Calculated properties

* NiGeO3 (C2/c, no. 15): r2SCAN+U theoretical density 5.55 g/cc, energy relative to competing phases 27 meV/atom
* GaAl2As3 (I-4m2, no. 119): r2SCAN+rVV10 theoretical density 4.26 g/cc, energy relative to competing phases 3 meV/atom, atomization energy per atom 3.83 eV per atom
* Zr2Si3 (I-4m2, no. 119): r2SCAN theoretical density 5.18 g/cc, energy relative to competing phases 5 meV/atom, atomization energy per atom 5.86 eV per atom, density of states at the Fermi level 0.22 per eV per atom
* ZrNb3In2C2 (P3m1, no. 156): r2SCAN theoretical density 7.91 g/cc, energy relative to competing phases 13 meV/atom, atomization energy per atom 6.23 eV per atom, density of states at the Fermi level 0.33 per eV per atom